clean β-Si3N4(0001) surface, F atom (bonded to C; one of 6 alike) of intact adsorbed hexafluoroacetylacetone (enol), 0.67 nm⁻² coverage by PBEsol ΔSCF on r2SCAN+rVV10 geometries (remark: its lab check passed, but had no case like this; the surface is metastable, as it has a lower form; at best metastable, as a reacted form is lower) => F 1s core ionization energy (relative to the vacuum level of the surface with no adsorbate, calibrated using one experimental peak) 693.47 eV
amorphous In-Ga-Zn oxide (In:Ga:Zn = 5:1:3), O atom (bonded to 1 In, 1 Ga and 1 Zn at 1.82 to 2.17 Å) (the lower in coupling of 2 such), defect-free, quenched sample 6 by r2SCAN with semicore states (remark: such values missed their lab check; a learned potential made the glass) => C_Q(¹⁷O) 5.43 MHz
wurtzite zinc oxide (space group #186), Li_Zn-Cu_Zn pair, charge 0, spin 1, about Cs symmetry, nucleus: Li with 4 O at 1.93 to 2.17 Å, part of the defect, 3.19 Å from the atom with the most spin by DD-PBE0 on HSE06 geometries => contact hyperfine coupling to the lithium-7 nucleus -0.10 MHz, ⁷Li dipolar hyperfine coupling T (A∥ = a_iso + 2T) 0.88 MHz, CQ(⁷Li) -0.15 MHz, integrated spin magnetization in the atom's Voronoi volume 0.003 electrons
aqueous-phase [Ru(C3H4N2)3(H2O)3]3+, octahedral, doublet, ligand bound by 3 ring N, protonated at ring N ×3; ligand, in any protonation state: imidazole by ωB97M-V/SMD//B3LYP-D4 with 12 explicit outer waters => total IAO charge on the outer water molecules 0.69 e